Sc2HfO2 [Immm]
functional: GGA-PBEsol
atomic volume: 13.3 A^3/atom

MoIr3 [P63/mmc]
functional: LDA
computed band gap Eg: 0.00 eV

C2F6O3 [#2], at 4.5 GPa
functional: r2SCAN+D3(BJ)
remark: without LO-TO splitting
highest phonon wavenumber at q = 0 (without LO–TO splitting): 1300 cm^-1

YHf2N3 [#164], -2% uniaxial deformation along [0001]
functional: r2SCAN+D3(BJ)-ATM
D(E) averaged from about 0.2 eV below to about 0.2 eV above EF: 0.239 states/eV per atom
strain energy per atom: 5.982 meV atom⁻¹
σ_uniaxial (tensile > 0): -7.773 GPa

ordered Sc0.2Ga0.8N [#119]
functional: MACE-MPA-0 (machine-learned potential)
remark: without LO-TO splitting
highest phonon wavenumber at q = 0 (without LO–TO splitting): 698 cm^-1

sodium lanthanum titanate [#146]
functional: r²SCAN
remark: doubtful
average electron effective mass: 0.93 m0

Ca6Mg2C [#225]
functional: GGA-PBEsol
longitudinal sound velocity vl (polycrystalline): 4.854 km s⁻¹
isotropic aggregate VS: 2.647 km s⁻¹
Debye temperature from elastic constants: 279.2 K

LaIrAs2 [#166]
functional: GGA-PBEsol
min. optical phonon freq. at Γ (imag. as negative): 101.8 cm^-1

Cu3VSe3Te [R3m]
functional: AM05+U
atomic volume: 22.7 A^3/atom

MgBi2Te4 [R-3m]
functional: GFN1-xTB (tight binding)
remark: without LO-TO splitting
highest phonon wavenumber at q = 0 (without LO–TO splitting): 241 cm^-1

ordered Sn0.5Si0.5O2 [#65], +3% shear, axes [001] and [010]
functional: r²SCAN
strain energy per atom: 2.377 meV atom⁻¹
τ: 2.560 GPa

Pb3CdSnS5 [R3m]
functional: RS-DDH
computed band gap Eg: 0.64 eV

YAuSTe [#166]
functional: HSE12
remark: without LO-TO splitting
highest phonon wavenumber at q = 0 (without LO–TO splitting): 284 cm^-1

Hf4CuZn [#123]
functional: GGA-PBEsol
ΔEf: -0.16 eV/atom

Y2IrSi [#38], uniaxial strain ∥ [001]: +2%, transverse dimensions constant
functional: HSE
computed band gap Eg: 0.00 eV

Hf2AlSi2 [#71]
functional: WC
D(E) averaged from about 0.2 eV below to about 0.2 eV above EF: 0.411 states/eV per atom

Nb4ZnSnC2 [#187]
functional: LDA
computed band gap Eg: 0.00 eV

SrRuGa [#129]
functional: PBEsol+DMFT
largest screened d-shell local moment in the paramagnetic phase: 0.113 Bohr magnetons
instantaneous d-shell moment (maximum over sites): 1.401 Bohr magnetons
effective mass enhancement: 1.117

Li3Zr3PdPt2Ga3 [Imm2]
functional: r2SCAN+D3(BJ)-ATM
total (electronic + ionic) dielectric constant: 24.3

L12 PtAu3
functional: r²SCAN
remark: without LO-TO splitting
highest phonon wavenumber at q = 0 (without LO–TO splitting): 154 cm^-1

RuAg4 [R-3m]
functional: HISS
computed band gap Eg: 0.00 eV

ZrAg5 [#65]
functional: LDA
D(E) averaged from about 0.2 eV below to about 0.2 eV above EF: 0.731 states/eV per atom

ZrCo3Al2 [#123]
functional: HSE
computed band gap Eg: 0.00 eV

HfTiSi2S8 [#119], -2.25% uniaxial deformation along [100]
functional: r2SCAN+D3(BJ)-ATM
total (electronic + ionic) dielectric constant: 17.3